According to PET-OMAD-S (machine-learned potential), P substituting for Se (PSe) (site 5 of 5) in Pt3SSe5 (space group Cm) (1 in 15) (remark: doubtful: it includes the strain energy of another functional's geometry) has a substitution energy of 0.17 eV.

According to rVV10, a neutral Bi vacancy (5-fold site) in BiCl (space group C2/m) (24-atom cell, Cl-rich) (remark: doubtful) has a formation energy E_f of -0.08 eV.